hexagonal SrCuBi (space group P-6m2); HSE06 hybrid DFT; lowest zone-centre optic mode frequency (negative when imaginary) 71.82 1/cm
rhombohedral Li<sub>2</sub>TeI<sub>6</sub> (space group R-3); rVV10; lowest zone-centre optic mode frequency (negative when imaginary) 47.43 1/cm